With ωB97X-D3(BJ), we obtain for the pre-abstraction complex for ZrF4 + GeH3 → ZrF3 + GeH3F (gas phase) (doublet state) a Zr-F distance (bond that the reaction breaks) of 1.91 Å, a Zr-F Mayer bond order (bond that the reaction breaks) of 0.90, a Ge-F distance (bond that the reaction forms) of 3.28 Å and a Ge-F Mayer bond order (bond that the reaction forms) of 0.00.